## Na₂LiF₃ (P3̄m1), -1% biaxial strain in the (0001) plane
HSE06@PBE results
theoretical energy band gap: 8.86 eV

## Mg3ZnTe4 (Cmmm)
r2SCAN meta-GGA results
theoretical energy band gap: 0.60 eV

## LaSc₂LuO₆ (R3)
DFT (PBEsol) results
G_VRH: 72.48 GPa
Hill Young's modulus E_H: 187.4 GPa
elastic stiffness coefficient c11: 292.6 GPa
elastic stiffness coefficient c12: 139.2 GPa
elastic stiffness coefficient c13: 91.73 GPa

## Mo4Se3S5 (Cm), -3.6% biaxial strain in the (100) plane
GFN1-xTB (tight binding) results
remark: doubtful: it relaxed to a cell whose proportions differ from the given one's by over 8%
V/N: 17.6 Å3/atom

## CsRb₃Cl₂Br₂ (I4/mmm)
DFT (PBE) results
remark: without LO-TO splitting
maximum zone-center phonon frequency (no LO-TO splitting): 109 cm-1

## YbZnS₂ (R3̄m), at 8 GPa
LAK results
conduction-band effective mass: 0.35 m_0

## ThNi2 (Fd-3m)
DFT (PBEsol) results
density of states N(E) averaged over approximately E_F ± 0.2 eV: 1.002 states/eV per atom
G_VRH: 47.96 GPa
Hill Young's modulus E_H: 129.9 GPa
elastic stiffness coefficient c11: 199.4 GPa
elastic stiffness coefficient c12: 123.3 GPa
elastic stiffness coefficient c44: 55.99 GPa

## Mg₄ZrN₄ (P4̄3m)
optB88-vdW results
directional harmonic mean hole mass ⟨1/m_h*⟩⁻¹: 1.209 m_0